DFT results

| formula | symmetry | system | functional | remark | result |
|---|---|---|---|---|---|
| (0001) surface of β-Si₃N₄ covered with NH₂ (6.0 nm⁻²) and NH (6.0 nm⁻²) | - | reaction N-SiH(NMe2)2* + N → N-Si(NMe2)2* + NH (hydrogen abstraction by a radical; following N-H* + SiH(NMe2)3 → N-SiH(NMe2)2* + HNMe2; the grafted Si is bonded to one NH of the surface), cell area 1.50 nm² | transition-state theory on HSE06-D3(BJ)//r2SCAN+rVV10 | not checked against measurements; the products lie above the transition state | log10 of the gas-surface reaction rate per available site (s⁻¹) at a reactant partial pressure of 1 Torr and 100 °C 0.8; log10 of the gas-surface reaction rate per available site (s⁻¹) at a reactant partial pressure of 1 Torr and 200 °C 1.7; log10 of the gas-surface reaction rate per available site (s⁻¹) at a reactant partial pressure of 1 Torr and 300 °C 2.3; log10 of the gas-surface reaction rate per available site (s⁻¹) at a reactant partial pressure of 1 Torr and 400 °C 2.7 |
| aqueous cleavage of the Si-O bond of Si(OH)2-O in the ring Si(OH)2O(SiH2O)4 (a cluster model of SiO2) by F⁻ with NH4⁺ | - | associative route in 1 M pre-associated etchant with 3 extra explicit solvent waters | PBE0-D3(BJ)/SMD//B3LYP-D4 | this method missed its lab check | Gibbs free energy of activation ΔG‡ at 25 °C for the greatest climb from the reactants or any previously reached minimum 58.5 kJ mol⁻¹; lg(k/s⁻¹) per bond from Eyring theory at 25 °C and c(preassociated etchant) = 1 mol/L 2.6 |
| chd adsorbed on Ru(0001) precovered with 7.9 CO per nm² | - | 1.02 nm² cell, chd: 1,3-cyclohexadiene | RPBE//rev-vdW-DF2 | the same calculation in rev-vdW-DF2 missed its lab check on clean surfaces | energy of adsorption (negative = exothermic) 1.46 eV; change in adsorption energy relative to the clean surface (positive = weaker binding) 2.18 eV |
| monoclinic ZrO2 | P21/c | Cr on Zr's site, charge +2 | r²SCAN | metastable, as the same atoms form a lower defect; the ground state's spin is unsure | Bader charge of one Zr atom 3.2 Å from the defect center 2.66 e; Bader charge of one Zr atom 3.4 Å from the defect center 2.67 e; Bader charge of one Zr atom 3.5 Å from the defect center 2.66 e; q_Bader(Zr) averaged over 2 atoms 3.6 Å from the defect center 2.67 e; Bader charge on a single O atom at 3.6 Å from the defect centre, the lower of 2 distinct values there -1.35 e; mean Bader charge on the 2 O atoms in the higher-valued of 2 groups at 3.6 Å from the defect centre -1.29 e |
| wurtzite GaN | P6₃mc | complex formed by a substitutional lithium impurity at the gallium site and a substitutional magnesium impurity at the gallium site (LiGa–MgGa), spin-polarized, total moment 1 μB at charge state 0 and 2 μB at charge state -1, not the lowest-energy structure but a metastable one at charge state -1 | r²SCAN | the spin is unsure; this method missed its lab check | acceptor ionization energy (-/0) 2.09 eV; (-/0) level's depth below the conduction band minimum 0.27 eV |
| anatase TiO2 | I41/amd | Mn on Ti's site, charge 0, spin 3/2, about D2d symmetry, nucleus: Ti with 6 O at 1.91 to 1.99 Å, 3.02 Å from the atom with the most spin, mean of 4 alike | HSE | not checked against measurements | ⁴⁷Ti QCC 7.24 MHz; η 0.70 |
| bimolecular oxidative-addition reaction between RuCl₂(CO)₂(g) and N₂H₄(g) producing Ru(NH₂)₂Cl₂(CO)₂(g) | - | - | PW6B95-D3(BJ)//ωB97X-D3(BJ) | the same calculation in ωB97M-V missed its lab check on activation energies; spin-contaminated | enthalpy of the singlet transition state for step 2 of 2 relative to the separated reactants at 298 K 31.6 kJ mol⁻¹ |
| reaction Al(N(CH3)2)2Cl* → Al(N(CH3)2)2* + Cl* on Al/Cu-terminated θ-CuAl2(101) | - | - | harmonic transition-state theory on rev-vdW-DF2 | this method missed its lab check on barriers | log10 kf(200 °C) in s⁻¹ 7.7; log10 kf(300 °C) in s⁻¹ 8.8; log10 kf(400 °C) in s⁻¹ 9.7; log10 of the backward rate constant in site⁻¹ s⁻¹ at 300 °C and unit coverages 12.3; log10 of the probability of reaction per surface impingement from the gas at 300 °C 0.0 |
| dried amorphous SiO2, with strained, exposed Si and 1.4 free OH per nm² | - | C atom (bonded to H and 2 C; one of 5 alike) of intact adsorbed aniline, coverage 0.69 per nm² | r2SCAN ΔSCF on r2SCAN+rVV10 geometries | not checked against measurements; one small patch, and a learned potential made the glass; the surface is metastable, as it has a lower form | C 1s XPS chemical shift vs. C bonded to H and 2 C in gaseous aniline, mean of 5 such atoms 0.77 eV; initial-state part of the C 1s shift (relative to C bonded to H and 2 C in gaseous aniline, a mean over 5 such atoms) 1.46 eV; final-state (screening) part of the C 1s shift (relative to C bonded to H and 2 C in gaseous aniline, a mean over 5 such atoms) -0.69 eV |
| Y at the Σ19 (116)[1-10] STGB in bcc Mo | - | 1 solute atom per 0.61 nm² | r²SCAN | only its sign was checked against measurements | Rice-Wang change in work of separation per solute atom, solute at its most stable site on either fracture surface (negative if embrittling) -0.92 eV; ΔW_sep (solute at its lowest-energy fracture-surface site) -0.24 J/m^2 |
| otherwise H-covered C(001)-2×1 (diamond) | - | reaction H(g) + NH2* → NH* + H2(g) (abstraction by a radical) at a surface C atom, H bonded to a neighbouring C, A = 1.01 nm² per cell | rev-vdW-DF2//r2SCAN+rVV10 | r2SCAN+rVV10 missed its lab check on barriers | surface reaction barrier from the adsorbed reactant, E_act 0.10 eV; ETS relative to separated reactants -0.04 eV; barrier for the back reaction of the adsorbed products 0.46 eV; overall energy barrier including desorption (largest rise from any state to a later one) 0.10 eV |
| amorphous In-Ga-Zn oxide (In:Ga:Zn = 5:1:3) | - | In atom (bonded to 5 O at 2.07 to 2.17 Å), defect-free, quenched sample 6 | LAK on r2SCAN geometries | such values missed their lab check, which had only other elements; a learned potential made the glass | C_Q (e²qQ/h) of ¹¹⁵In -211 MHz |